Simulation summary

- orthorhombic ScPTe [Pmm2, no. 25]: r²SCAN+rVV10 colour CIELAB (L*) 70, colour CIELAB (a*) 0.00, colour CIELAB (b*) -1, colour CIELAB (C*) 1
- tetragonal La₃Si₂ [P4/mbm, no. 127]: r2SCAN elastic constant (C11) 106 GPa, elastic constant (C12) 41.9 GPa, elastic constant (C13) 34.5 GPa, elastic constant (C33) 93.2 GPa, elastic constant (C44) 39.0 GPa, elastic constant (C66) 21.1 GPa
- A15 Ta₃Au [Pm3̄n, no. 223]: r2SCAN field gradient Vzz (Ta) 5.37 ×10²¹ V/m², field gradient's asymmetry (Ta) 0.00, quadrupole coupling size (Ta) 411 MHz, highest NQR line (Ta) 88.1 MHz, field gradient Vzz (Au) 0.00 ×10²¹ V/m²
- cubic Ba₄BiTe₃ [Pm3̄m, no. 221]: r²SCAN+rVV10 field gradient Vzz (Bi) 0.00 ×10²¹ V/m², field gradient Vzz (Te) -1.20 ×10²¹ V/m², field gradient's asymmetry (Te) 0.00
- orthorhombic YCu₆Al₅ [Fddd, no. 70]: r2SCAN mean Bader charge (Y) 1.63 e, mean Bader charge (Cu) -1.28 e, mean Bader charge (Al) 1.21 e
- orthorhombic YAg₇Ga₅ [Imm2, no. 44]: r2SCAN resistivity times mean free path along worst axis 20.2 ×10⁻¹⁶ Ω m²
- triclinic Tl₂Cr₂O₇ [P1̄, no. 2]: r2SCAN hole mass (at 12° from [101]) 1.2 m_e, hole mass (at 2° from [011]) 3.2 m_e, hole mass (at 16° from [11−1]) 7.5 m_e
- monoclinic InSiS₃ [C2/m, no. 12]: HSE06 theoretical least direct gap 2.57 eV, theoretical band gap with spin-orbit coupling 2.29 eV